orthorhombic Ge₃La₂Pd [#25] / r²SCAN / permittivity at 633 nm (ε1) 4.5 / permittivity at 633 nm (ε2) 20
tetragonal Nb₁₄SnTi [#123] / r²SCAN / mean Bader charge (Ti) 0.96 e / mean Bader charge (Nb) 0.00 e / mean Bader charge (Sn) -0.96 e
monoclinic S₅SeY₆ [#12] / r²SCAN / elastic constant (C11) 153 GPa / elastic constant (C12) 54.5 GPa / elastic constant (C13) 74.8 GPa / elastic constant (C22) 154 GPa / elastic constant (C23) 74.1 GPa / elastic constant (C33) 130 GPa
tetragonal Ag₄HfY [#123] / r²SCAN / plasma frequency 3.35 eV / rms Fermi velocity 5.40 ×10⁵ m/s / resistivity times mean free path 25.6 ×10⁻¹⁶ Ω m² / lowest plasma frequency 2.07 eV / highest plasma frequency 3.84 eV / resistivity times mean free path along best axis 19.4 ×10⁻¹⁶ Ω m²